K₂BaPo₂ in #164 by DFT-r2SCAN => density 4.50 g/cm3, formation energy with respect to competing phases 45 meV per atom, atomization energy per atom 2.98 eV per atom
Tl2ThF6 in Pccm by DFT-r2SCAN => density 5.93 g/cm3, formation energy with respect to competing phases 113 meV per atom, atomization energy per atom 4.95 eV per atom
AlTiTaO6 in Fdd2 by DFT-PBE => density 5.54 g/cm3, atomization energy per atom 6.91 eV per atom
Na3GdO3 in Pm-3m by DFT-r2SCAN => density 4.39 g/cm3, formation energy with respect to competing phases 17 meV per atom, atomization energy per atom 4.50 eV per atom
Cs₂KMnO₄ in #31 by r2SCAN+U => density 4.16 g/cm3, formation energy with respect to competing phases 22 meV per atom
HgCd3Te4 in P-43m by r2SCAN+rVV10 => density 6.28 g/cm3, formation energy with respect to competing phases 4 meV per atom, atomization energy per atom 2.27 eV per atom
Cs₂NiO₃ in #63 by r2SCAN+rVV10 => density 4.79 g/cm3, formation energy with respect to competing phases 46 meV per atom, atomization energy per atom 3.77 eV per atom
FePd in #47 by DFT-r2SCAN => density 9.82 g/cm3, formation energy with respect to competing phases 37 meV per atom, atomization energy per atom 4.47 eV per atom, density of states at the Fermi level 0.74 per eV per atom
Bi₂O₃ in #62 by DFT-r2SCAN => density 10.10 g/cm3, formation energy with respect to competing phases 110 meV per atom, atomization energy per atom 3.79 eV per atom; vs measured: Bi2O3 (P21/c): cohesive energy 1735.6 kJ/mol, or 3.5977 eV per atom (298 K, enthalpy of atomisation at 298.15 K); Bi2O3 (α (bismite), P21/c): density 9.371 g/cm³ (298 K, X-ray density)
6H-Ba₄Sb₂O₉ by DFT-r2SCAN => density 5.87 g/cm3, formation energy with respect to competing phases 16 meV per atom, atomization energy per atom 5.06 eV per atom
Nb₆IrAs in #200 by DFT-r2SCAN => density 10.06 g/cm3, formation energy with respect to competing phases 102 meV per atom, atomization energy per atom 6.47 eV per atom, density of states at the Fermi level 0.92 per eV per atom
YMoO₄ in #88 by DFT-r2SCAN => density 5.55 g/cm3, formation energy with respect to competing phases 29 meV per atom, atomization energy per atom 6.43 eV per atom
CoMn2O4 in I41/a by r2SCAN+rVV10 => density 5.28 g/cm3, formation energy with respect to competing phases 13 meV per atom, atomization energy per atom 5.21 eV per atom
K₂VSe₃ in #36 by DFT-PBE => density 3.34 g/cm3, atomization energy per atom 3.50 eV per atom
LiNi2ScO4 in Cmmm by r2SCAN+U => density 5.11 g/cm3, formation energy with respect to competing phases 36 meV per atom
Hf₃Ti₂Pt₃C in #193 by DFT-r2SCAN => density 14.10 g/cm3, formation energy with respect to competing phases 30 meV per atom, atomization energy per atom 6.95 eV per atom, density of states at the Fermi level 0.54 per eV per atom